Simulation summary

A Zn atom (neighbours O at 1.89, 1.98, 2.03 and 2.06 Å; H at 1.98 Å; nearest metal Zn at 2.95 Å; 1.98 Å from the defect) at interstitial H (charge 0; as H on metal; nearest metals Zn at 1.8 Å, Zn at 2.0 Å, In at 2.3 Å, In at 3.0 Å and Zn at 3.1 Å) in a-InZnO (In:Zn = 1:3) was studied in LAK on r2SCAN geometries (remark: a learned potential made the glass; the structure isn't a minimum in HSE06; this form is never the stable one in HSE06), where its site-projected s spin magnetisation (PAW sphere) equals -0.007 electrons, its np↑ − np↓ within the atomic PAW sphere equals -0.001 electrons and its atomic d spin population ρd within the PAW radius equals 0.031 electrons.
Within HSE06 on r2SCAN geometries, an O atom (neighbours In at 2.18 Å (which has 5 O), In at 2.21 Å (6 O), In at 2.23 Å (6 O), Zn at 2.30 Å (5 O); 4.8 Å from the defect) at an O vacancy holding one H (charge 0; as H on metal; the missing O was bonded to 3 In and 1 Zn; nearest metals Zn at 1.6 Å, In at 2.1 Å, In at 2.2 Å, In at 3.6 Å and In at 3.6 Å) in amorphous In-Ga-Zn oxide (In:Ga:Zn = 4:1:1) (remark: a learned potential made the glass; this form is never the stable one in HSE06) is found to have a site-projected s spin magnetisation (PAW sphere) of 0.007 electrons and a np↑ − np↓ within the atomic PAW sphere of 0.071 electrons.
A Zn atom (neighbours O at 1.99, 2.04, 2.09, 2.11 and 2.15 Å; nearest metal Zn at 3.01 Å; 3.95 Å from the defect) at interstitial H (charge 0; as H on metal; nearest metals Zn at 1.8 Å, Zn at 1.8 Å, Zn at 2.6 Å, Zn at 2.7 Å and Zn at 3.1 Å) in a-GaZnO (Ga:Zn = 1:5) was studied in r2SCAN meta-GGA (remark: a learned potential made the glass; the structure isn't a minimum in HSE06; this form is never the stable one in HSE06), where its site-projected s spin magnetisation (PAW sphere) equals -0.002 electrons, its np↑ − np↓ within the atomic PAW sphere equals -0.001 electrons and its atomic d spin population ρd within the PAW radius equals 0.013 electrons.
An In atom (neighbours O at 2.10, 2.10, 2.12, 2.15 and 2.18 Å; nearest metal In at 3.19 Å; 4.06 Å from the defect) at interstitial H (charge 0; as H on metal; nearest metals Zn at 2.0 Å, Ga at 2.5 Å, Zn at 2.6 Å, Ga at 2.8 Å and Ga at 3.2 Å) in amorphous InGaZnO4 was studied in HSE06 on r2SCAN geometries (remark: a learned potential made the glass; the structure isn't a minimum in HSE06; this form is never the stable one in HSE06), where its site-projected s spin magnetisation (PAW sphere) equals 0.002 electrons, its np↑ − np↓ within the atomic PAW sphere equals 0.004 electrons and its atomic d spin population ρd within the PAW radius equals 0.003 electrons.
A Zn atom (neighbours O at 1.98, 2.03, 2.07, 2.09 and 2.16 Å; nearest metal Ga at 2.92 Å; 4.75 Å from the defect) at an O vacancy holding one H (charge 0; as H on metal; the missing O was bonded to 2 Ga and 1 Zn; nearest metals Ga at 1.8 Å, Ga at 2.0 Å, Zn at 2.4 Å, Ga at 3.6 Å and Ga at 3.7 Å) in amorphous Ga-Zn oxide (Ga:Zn = 1:1) was studied in r2SCAN meta-GGA (remark: a learned potential made the glass; this form is never the stable one in HSE06), where its site-projected s spin magnetisation (PAW sphere) equals 0.002 electrons, its np↑ − np↓ within the atomic PAW sphere equals 0.002 electrons and its atomic d spin population ρd within the PAW radius equals 0.004 electrons.
An O atom (neighbours In at 2.11 Å (which has 5 O), In at 2.14 Å (5 O), In at 2.14 Å (5 O); 2.38 Å from the defect) at an O vacancy (charge +1; the missing O was bonded to 3 In and 1 Zn; nearest metals Zn at 1.8 Å, In at 2.1 Å, In at 2.2 Å, In at 2.8 Å and Zn at 3.0 Å) in amorphous indium gallium zinc oxide with an atomic ratio of In:Ga:Zn = 5:1:3 was studied in LAK on r2SCAN geometries (remark: a learned potential made the glass; it may ionize in a larger cell; this form is never the stable one in HSE06), where its site-projected s spin magnetisation (PAW sphere) equals 0.007 electrons and its np↑ − np↓ within the atomic PAW sphere equals 0.034 electrons.
Within LAK on r2SCAN geometries, an O atom (neighbours Ga at 1.81 Å (which has 3 O), Ga at 2.04 Å (5 O), In at 2.19 Å (5 O); 2.83 Å from the defect) at an O vacancy (charge +1; the missing O was bonded to 4 Ga; nearest metals Ga at 1.9 Å, Ga at 2.3 Å, Ga at 2.3 Å, Ga at 2.4 Å and Ga at 3.2 Å) in amorphous In-Ga oxide (In:Ga = 1:2) (remark: a learned potential made the glass; this form is never the stable one in HSE06) is found to have a site-projected s spin magnetisation (PAW sphere) of 0.004 electrons and a np↑ − np↓ within the atomic PAW sphere of 0.072 electrons.
Within HSE06 on r2SCAN geometries, an O atom (neighbours Zn at 1.95 Å (which has 5 O), Zn at 1.98 Å (4 O), In at 2.13 Å (4 O), Zn at 2.13 Å (4 O); 3.34 Å from the defect) at an O vacancy (charge +1; the missing O was bonded to 2 In and 2 Zn; nearest metals Zn at 1.9 Å, In at 2.0 Å, In at 2.5 Å, Zn at 3.0 Å and Ga at 3.4 Å) in amorphous indium gallium zinc oxide with an atomic ratio of In:Ga:Zn = 1:1:2 (remark: a learned potential made the glass; this form is never the stable one in HSE06) is found to have a site-projected s spin magnetisation (PAW sphere) of 0.006 electrons and a np↑ − np↓ within the atomic PAW sphere of 0.065 electrons.
Within HSE06 on r2SCAN geometries, an In atom (neighbours O at 2.04, 2.06, 2.10, 2.18 and 2.30 Å; nearest metal Ga at 3.25 Å; 5.19 Å from the defect) at an O vacancy (charge +1; the missing O was bonded to 1 In and 2 Ga; nearest metals Ga at 1.5 Å, Ga at 2.0 Å, In at 2.5 Å, Ga at 3.3 Å and Ga at 3.6 Å) in a-InGaO (In:Ga = 1:5) (remark: a learned potential made the glass; this form is never the stable one in HSE06) is found to have a site-projected s spin magnetisation (PAW sphere) of 0.005 electrons, a np↑ − np↓ within the atomic PAW sphere of 0.002 electrons and an atomic d spin population ρd within the PAW radius of 0.000 electrons.
Within HSE06 on r2SCAN geometries, an H atom (neighbours Zn at 1.76 Å (which has 4 O), Zn at 1.78 Å (3 O); nearest O at 2.35 and 2.64 Å) with the most spin in its sphere at interstitial H (charge 0; as H on metal; nearest metals Zn at 1.8 Å, Zn at 1.8 Å, In at 3.0 Å, In at 3.1 Å and Zn at 3.2 Å) in a-InZnO (In:Zn = 1:2) (remark: a learned potential made the glass; the structure isn't a minimum in HSE06; this form is never the stable one in HSE06) is found to have a site-projected s spin magnetisation (PAW sphere) of 0.219 electrons.
Within r2SCAN meta-GGA, a Zn atom (neighbours O at 1.94, 1.95, 1.96 and 1.97 Å; nearest metal Ga at 2.95 Å; 5.21 Å from the defect) at an O vacancy holding one H (charge 0; as H on metal; the missing O was bonded to 1 Ga and 3 Zn; nearest metals Ga at 2.0 Å, Zn at 2.0 Å, Zn at 2.3 Å, Zn at 2.6 Å and Ga at 3.5 Å) in a-GaZnO (Ga:Zn = 1:2) (remark: a learned potential made the glass; this form is never the stable one in HSE06) is found to have a site-projected s spin magnetisation (PAW sphere) of 0.005 electrons, a np↑ − np↓ within the atomic PAW sphere of 0.004 electrons and an atomic d spin population ρd within the PAW radius of 0.002 electrons.
Within HSE06 on r2SCAN geometries, an O atom (neighbours Zn at 2.01 Å (which has 4 O), In at 2.15 Å (5 O), Zn at 2.22 Å (4 O), In at 2.22 Å (4 O); 3.47 Å from the defect) at an O vacancy (charge +1; the missing O was bonded to 4 In; nearest metals In at 2.1 Å, In at 2.2 Å, In at 2.5 Å, In at 2.6 Å and In at 3.6 Å) in amorphous In-Ga-Zn oxide (In:Ga:Zn = 3:1:1) (remark: a learned potential made the glass; the structure isn't a minimum in HSE06; this form is never the stable one in HSE06) is found to have a site-projected s spin magnetisation (PAW sphere) of 0.010 electrons and a np↑ − np↓ within the atomic PAW sphere of 0.092 electrons.
A Zn atom (neighbours O at 1.88, 1.98, 1.98 and 2.05 Å; H at 1.75 Å; nearest metal In at 2.91 Å; 1.75 Å from the defect) at interstitial H (charge 0; as H on metal; nearest metals Zn at 1.7 Å, In at 2.1 Å, In at 3.0 Å, In at 3.1 Å and In at 3.2 Å) in amorphous In-Zn oxide (In:Zn = 5:1) was studied in HSE06 on r2SCAN geometries (remark: a learned potential made the glass; the structure isn't a minimum in HSE06; this form is never the stable one in HSE06), where its site-projected s spin magnetisation (PAW sphere) equals -0.018 electrons, its np↑ − np↓ within the atomic PAW sphere equals -0.010 electrons and its atomic d spin population ρd within the PAW radius equals 0.086 electrons.
A Zn atom (neighbours O at 1.92, 1.94 and 1.97 Å; nearest metal Ga at 3.10 Å; 4.38 Å from the defect) at an O vacancy (charge +1; the missing O was bonded to 3 Ga and 1 Zn; nearest metals Ga at 1.6 Å, Zn at 2.2 Å, Ga at 2.5 Å, Ga at 2.5 Å and Ga at 3.2 Å) in amorphous Ga-Zn oxide (Ga:Zn = 5:1) was studied in LAK on r2SCAN geometries (remark: a learned potential made the glass; this form is never the stable one in HSE06), where its site-projected s spin magnetisation (PAW sphere) equals 0.008 electrons, its np↑ − np↓ within the atomic PAW sphere equals 0.005 electrons and its atomic d spin population ρd within the PAW radius equals 0.001 electrons.
Within HSE06 on r2SCAN geometries, an In atom (neighbours O at 2.09, 2.09, 2.15, 2.18, 2.24 and 2.34 Å; nearest metal Ga at 2.96 Å; 5.2 Å from the defect) at an O vacancy (charge +1; the missing O was bonded to 1 In and 2 Ga; nearest metals Ga at 1.7 Å, In at 2.7 Å, Ga at 2.9 Å, Ga at 3.0 Å and Zn at 3.1 Å) in amorphous indium gallium zinc oxide with an atomic ratio of In:Ga:Zn = 1:2:1 (remark: a learned potential made the glass; this form is never the stable one in HSE06) is found to have a site-projected s spin magnetisation (PAW sphere) of 0.001 electrons, a np↑ − np↓ within the atomic PAW sphere of 0.001 electrons and an atomic d spin population ρd within the PAW radius of 0.000 electrons.
Within HSE06 on r2SCAN geometries, a Ga atom (neighbours O at 1.89, 1.90 and 1.90 Å; H at 1.88 Å; nearest metal Zn at 3.00 Å; 1.66 Å from the defect) with the most spin in its sphere at an O vacancy holding one H (charge 0; as H on metal; the missing O was bonded to 2 Ga and 1 Zn; nearest metals Ga at 1.7 Å, Ga at 2.0 Å, Zn at 2.2 Å, Ga at 3.3 Å and Ga at 3.3 Å) in amorphous In-Ga-Zn oxide (In:Ga:Zn = 1:4:1) (remark: a learned potential made the glass; it may ionize in a larger cell; this form is never the stable one in HSE06) is found to have a site-projected s spin magnetisation (PAW sphere) of 0.132 electrons, a np↑ − np↓ within the atomic PAW sphere of 0.074 electrons and an atomic d spin population ρd within the PAW radius of 0.007 electrons.